HfI4/H/Si0.5Ge0.5(100)-(2×1) with 1 ML H, i.e. one H per surface dimer atom, associative (non-dissociative) adsorption at 0.82 nm⁻² / r²SCAN+rVV10 (remark: one random arrangement of the alloy) / closest bonding distance of adsorbate Hf to surface H 2.37 Å / largest change in Hf-I bond length on adsorption 0.022 Å
HfCl4 on H-terminated Si(111), all top-layer Si dangling bonds capped by H, associative (non-dissociative) adsorption at 0.87 nm⁻² / r²SCAN+rVV10 / closest bonding distance of adsorbate Hf to surface H 2.59 Å / largest change in Hf-Cl bond length on adsorption 0.010 Å